r2SCAN gives In₂Ga₂AsN₃ in Pm, #6 (remark: doubtful: it includes the strain energy of another functional's geometry) a ΔE_mix vs. Pmc21 InGaN₂ and Pmc21 InGaAs₂ of 246.5 meV per atom.